DFT results

| Crystal | Case | Functional | Maximum attractive force on the departing NH$_3$ [eV/Å] | Outward z-displacement of NH$_3$ at the point of maximum force [Å] | Polar ejection angle θ of NH$_3$ at the moment of escape [degrees] | Lateral center-of-mass kinetic energy of NH$_3$ upon detachment from the surface [eV] | Rotational and vibrational kinetic energy of NH$_3$ on leaving the surface [eV] | Slab kinetic energy at the moment of NH$_3$ escape [eV] |
|---|---|---|---|---|---|---|---|---|
| aminated monoclinic HfO2(001), with 3.8 bridging NH2 and 3.8 bridging OH per nm², then modified (added HF: 5.7 per nm²) | recoil ejection of NH3 from the surface, single trajectory, 0.6074 eV kick to the whole NH$_3$ along the outward normal, not covalently bound, N 0.73 Å below the topmost atom, 1.06 nm² surface cell at 0 K | r2SCAN molecular dynamics | 0.39 | 0.59 | 14 | 0.01 | 0.01 | 0.02 |